formula & symmetry & functional & remark & result \\
\hline
AlRuPdIn & #216 & GGA-PBEsol & - & elastic constant C$_{44}$ 76.65 GPa; VRH Poisson's ratio 0.373; polycrystalline P-wave velocity 5.055 km/s; shear sound speed (polycrystalline) 2.276 km/s; Debye temperature Θ$_D$ from the average sound velocity 309.1 K \\
Sc$_3$As$_2$Bi & #164 & MACE-MPA-0 (machine-learned potential) & - & elastic constant C$_{44}$ 53.70 GPa; VRH Poisson's ratio 0.266; polycrystalline P-wave velocity 4.672 km/s; shear sound speed (polycrystalline) 2.637 km/s; Debye temperature Θ$_D$ from the average sound velocity 308.8 K \\
Cs$_2$MnCl$_5$Br & #107 & MACE-MPA-0 (machine-learned potential) & - & elastic constant C$_{44}$ 4.61 GPa; VRH Poisson's ratio 0.183; polycrystalline P-wave velocity 2.019 km/s; shear sound speed (polycrystalline) 1.258 km/s; Debye temperature Θ$_D$ from the average sound velocity 127.5 K \\
half-Heusler TiPdGe & - & GGA-PBEsol & - & elastic constant C$_{44}$ 77.44 GPa; VRH Poisson's ratio 0.336; polycrystalline P-wave velocity 5.494 km/s; shear sound speed (polycrystalline) 2.728 km/s; Debye temperature Θ$_D$ from the average sound velocity 354.6 K \\
Ba$_2$FeLi & #160 & PET-OMat-S (machine-learned potential) & not the ground state & elastic constant C$_{44}$ 4.16 GPa; VRH Poisson's ratio 0.314; polycrystalline P-wave velocity 2.491 km/s; shear sound speed (polycrystalline) 1.297 km/s; Debye temperature Θ$_D$ from the average sound velocity 127.4 K \\
CdInPTe & #160 & GGA-PBEsol & - & elastic constant C$_{44}$ 17.04 GPa; VRH Poisson's ratio 0.324; polycrystalline P-wave velocity 3.800 km/s; shear sound speed (polycrystalline) 1.939 km/s; Debye temperature Θ$_D$ from the average sound velocity 209.5 K \\
Ti$_4$BN$_3$ & #166 & PET-OMAD-S (machine-learned potential) & - & elastic constant C$_{44}$ 186.1 GPa; VRH Poisson's ratio 0.255; polycrystalline P-wave velocity 8.982 km/s; shear sound speed (polycrystalline) 5.152 km/s; Debye temperature Θ$_D$ from the average sound velocity 798.8 K \\
NbRuIr$_2$ & #123 & PET-MAD-S 1.6 (machine-learned potential) & - & elastic constant C$_{44}$ 208.8 GPa; VRH Poisson's ratio 0.241; polycrystalline P-wave velocity 5.457 km/s; shear sound speed (polycrystalline) 3.189 km/s; Debye temperature Θ$_D$ from the average sound velocity 429.5 K \\
Pb5S2Se2Te & R3m & PET-OMat-S (machine-learned potential) & - & elastic constant C$_{44}$ 36.52 GPa; VRH Poisson's ratio 0.282; polycrystalline P-wave velocity 3.135 km/s; shear sound speed (polycrystalline) 1.727 km/s; Debye temperature Θ$_D$ from the average sound velocity 184.8 K \\
Ni$_2$SnSb & #187 & MACE-MPA-0 (machine-learned potential) & - & elastic constant C$_{44}$ 70.13 GPa; VRH Poisson's ratio 0.292; polycrystalline P-wave velocity 4.533 km/s; shear sound speed (polycrystalline) 2.459 km/s; Debye temperature Θ$_D$ from the average sound velocity 313.7 K \\
PtPdNi$_4$ & #216 & GGA-PBEsol & - & elastic constant C$_{44}$ 95.09 GPa; max. atomic spin moment m$_s$ 0.693 μ_B; VRH Poisson's ratio 0.336; polycrystalline P-wave velocity 5.233 km/s; shear sound speed (polycrystalline) 2.599 km/s; Debye temperature Θ$_D$ from the average sound velocity 380.2 K \\
PbCd$_3$S$_4$ & #121 & SevenNet-0+D3(BJ) (machine-learned potential) & - & elastic constant C$_{44}$ 13.57 GPa; max. Γ phonon freq. (computed cell) 266.2 cm⁻¹; VRH Poisson's ratio 0.409; polycrystalline P-wave velocity 3.530 km/s; shear sound speed (polycrystalline) 1.387 km/s; Debye temperature Θ$_D$ from the average sound velocity 155.3 K \\
KPbIrH$_6$ & #156 & PET-OMat-S (machine-learned potential) & doubtful: it relaxed to a cell whose proportions differ from the given one's by over 8% & elastic constant C$_{44}$ 3.54 GPa; VRH Poisson's ratio 0.287; polycrystalline P-wave velocity 2.004 km/s; shear sound speed (polycrystalline) 1.095 km/s; Debye temperature Θ$_D$ from the average sound velocity 147.0 K \\
Al$_5$AsSb$_4$ & #119 & PET-OMAD-S (machine-learned potential) & - & elastic constant C$_{44}$ 38.45 GPa; VRH Poisson's ratio 0.269; Vickers hardness H$_V$ from an empirical formula 4.470 GPa; polycrystalline P-wave velocity 4.743 km/s; shear sound speed (polycrystalline) 2.667 km/s; Debye temperature Θ$_D$ from the average sound velocity 291.6 K \\
MgHgZn$_2$Te$_4$ & #156 & PET-OMat-S (machine-learned potential) & - & elastic constant C$_{44}$ 13.77 GPa; VRH Poisson's ratio 0.310; polycrystalline P-wave velocity 3.258 km/s; shear sound speed (polycrystalline) 1.710 km/s; Debye temperature Θ$_D$ from the average sound velocity 178.3 K \\
InGa$_4$P$_2$As$_3$ & #160 & PET-OMat-S (machine-learned potential) & - & elastic constant C$_{44}$ 32.95 GPa; VRH Poisson's ratio 0.250; Vickers hardness H$_V$ from an empirical formula 5.598 GPa; polycrystalline P-wave velocity 4.836 km/s; shear sound speed (polycrystalline) 2.791 km/s; Debye temperature Θ$_D$ from the average sound velocity 321.0 K \\
BaV2F6 & P-31m & SevenNet-l3i5 (machine-learned potential) & not the ground state & elastic constant C$_{44}$ 26.75 GPa; VRH Poisson's ratio 0.356; polycrystalline P-wave velocity 4.820 km/s; shear sound speed (polycrystalline) 2.279 km/s; Debye temperature Θ$_D$ from the average sound velocity 295.3 K \\
Sr$_2$CuGa$_3$ & #187 & SevenNet-0 (machine-learned potential) & - & elastic constant C$_{44}$ 11.10 GPa; VRH Poisson's ratio 0.355; polycrystalline P-wave velocity 3.194 km/s; shear sound speed (polycrystalline) 1.516 km/s; Debye temperature Θ$_D$ from the average sound velocity 172.6 K \\
Sr$_5$CaMg$_2$Ag$_4$ & #139 & SevenNet-l3i5 (machine-learned potential) & - & elastic constant C$_{44}$ 14.08 GPa; VRH Poisson's ratio 0.278; polycrystalline P-wave velocity 3.161 km/s; shear sound speed (polycrystalline) 1.754 km/s; Debye temperature Θ$_D$ from the average sound velocity 182.6 K \\
Pd$_2$AuIn & #123 & PET-OMat-S (machine-learned potential) & - & elastic constant C$_{44}$ 63.74 GPa; VRH Poisson's ratio 0.342; polycrystalline P-wave velocity 3.957 km/s; shear sound speed (polycrystalline) 1.938 km/s; Debye temperature Θ$_D$ from the average sound velocity 251.5 K \\
Hg$_5$S$_2$Te$_3$ & #160 & PET-OMat-S (machine-learned potential) & - & elastic constant C$_{44}$ 11.09 GPa; VRH Poisson's ratio 0.347; polycrystalline P-wave velocity 2.722 km/s; shear sound speed (polycrystalline) 1.319 km/s; Debye temperature Θ$_D$ from the average sound velocity 137.8 K \\
Rb2In2PbSn & P4mm & HISS & - & elastic constant C$_{44}$ 5.64 GPa; VRH Poisson's ratio 0.289; polycrystalline P-wave velocity 2.316 km/s; shear sound speed (polycrystalline) 1.261 km/s; Debye temperature Θ$_D$ from the average sound velocity 126.2 K \\
Ba4GeP & P4/mmm & PET-MAD-S 1.6 (machine-learned potential) & - & elastic constant C$_{44}$ 8.62 GPa; VRH Poisson's ratio 0.311; polycrystalline P-wave velocity 3.169 km/s; shear sound speed (polycrystalline) 1.658 km/s; Debye temperature Θ$_D$ from the average sound velocity 161.6 K \\
Sc$_3$LaAl$_8$ & #156 & MACE-MPA-0 (machine-learned potential) & - & elastic constant C$_{44}$ 55.62 GPa; VRH Poisson's ratio 0.237; polycrystalline P-wave velocity 6.672 km/s; shear sound speed (polycrystalline) 3.915 km/s; Debye temperature Θ$_D$ from the average sound velocity 480.7 K \\
MnNiAl & #129 & PET-OMat-S (machine-learned potential) & - & elastic constant C$_{44}$ 138.0 GPa; VRH Poisson's ratio 0.284; polycrystalline P-wave velocity 6.642 km/s; shear sound speed (polycrystalline) 3.648 km/s; Debye temperature Θ$_D$ from the average sound velocity 535.1 K \\
YAgAu2 & P4/mmm & PET-OMAD-S (machine-learned potential) & - & elastic constant C$_{44}$ 30.41 GPa; VRH Poisson's ratio 0.398; polycrystalline P-wave velocity 3.207 km/s; shear sound speed (polycrystalline) 1.318 km/s; Debye temperature Θ$_D$ from the average sound velocity 164.7 K \\
AgTi4 & I4/mmm & EAM (force field) & - & elastic constant C$_{44}$ 50.81 GPa; VRH Poisson's ratio 0.354; polycrystalline P-wave velocity 5.021 km/s; shear sound speed (polycrystalline) 2.385 km/s; Debye temperature Θ$_D$ from the average sound velocity 305.3 K \\
Cd$_2$HgS$_2$Te & #156 & BEEF-vdW & - & elastic constant C$_{44}$ 10.92 GPa; VRH Poisson's ratio 0.354; polycrystalline P-wave velocity 3.188 km/s; shear sound speed (polycrystalline) 1.514 km/s; Debye temperature Θ$_D$ from the average sound velocity 162.5 K \\
MgCdHgTe$_3$ & #156 & PET-OMat-S (machine-learned potential) & - & elastic constant C$_{44}$ 11.06 GPa; VRH Poisson's ratio 0.334; polycrystalline P-wave velocity 3.032 km/s; shear sound speed (polycrystalline) 1.513 km/s; Debye temperature Θ$_D$ from the average sound velocity 153.2 K \\
Hg2Zn4S5Se & R3m & Stillinger-Weber (force field) & - & elastic constant C$_{44}$ 23.80 GPa; VRH Poisson's ratio 0.348; polycrystalline P-wave velocity 4.615 km/s; shear sound speed (polycrystalline) 2.229 km/s; Debye temperature Θ$_D$ from the average sound velocity 266.3 K \\
Cu2MnSiSe4 & I-42m & LC-ωPBE & - & elastic constant C$_{44}$ 37.51 GPa; max. atomic spin moment m$_s$ 4.548 μ_B; VRH Poisson's ratio 0.331; polycrystalline P-wave velocity 4.662 km/s; shear sound speed (polycrystalline) 2.341 km/s; Debye temperature Θ$_D$ from the average sound velocity 282.1 K \\
TiCuAl2 & P4/mmm & PET-OMat-S (machine-learned potential) & - & elastic constant C$_{44}$ 89.66 GPa; VRH Poisson's ratio 0.243; polycrystalline P-wave velocity 6.676 km/s; shear sound speed (polycrystalline) 3.889 km/s; Debye temperature Θ$_D$ from the average sound velocity 524.3 K \\